Computed values

crystal	space group	system	functional	remark	isotropic part of the ¹⁹⁷Au hyperfine tensor [MHz]	axial hyperfine constant b of the ¹⁹⁷Au nucleus (where A∥ = a + 2b) [MHz]
diamond cubic Si	Fd-3m	Au on Si's site next to N on Si's site, charge -1, spin 1/2, about Cs symmetry, nucleus: Au with 3 Si at 2.36 to 2.38 Å, part of the defect and with the most spin	HSE06	transition-metal guests' couplings missed their lab check; the orbital term is left out, and may be large	-45.1	20.5